HSEsol run on monoclinic La₂LuScO₆ (Pm), neutral O vacancy defect (site 4 of 6), cell size N_atoms = 30 finished: calculated largest spacing between adjacent energy levels near the Fermi level = 3.521 eV, calculated occupied-unoccupied gap = 0.945 eV